Calculated properties

At the PBEsol level, CN₂Zr₃ [P3̄m1] (+1.5% axial strain in the [11̄00] direction) shows a mean transverse strain of -0.355 %. According to PBEsol, PtMn [P4/mmm] (+1% uniaxial strain along [001]) (remark: doubtful: the run may have ended in a false, metastable or unconverged electronic or spin state) has a mean transverse strain of -0.376 %. According to rVV10, ordered W₀.₅Mo₀.₅S₀.₅Te₁.₅ [P3m1] (-1.2% axial strain in the [11̄00] direction) has a mean transverse strain of 0.198 %. At the PBEsol level, rutile HfO₂ (+2% axial strain in the [110] direction) shows a mean transverse strain of -0.256 %. At the PBEsol level, Sc6GaC2Bi [P4/mmm] (+3% uniaxial strain along [001]) shows a mean transverse strain of -0.404 %. At the PBE level, Cu₂NiZn [P4/mmm] (+3% axial strain in the [001] direction) shows a mean transverse strain of -1.024 %. According to r²SCAN, Zn8S5Se3 [P3m1] (-2% uniaxial strain along [1-100]) has a mean transverse strain of 0.594 %. At the PBEsol level, Hf4N3 [I4/mmm] (+0.75% uniaxial strain along [001]) shows a mean transverse strain of -0.166 %.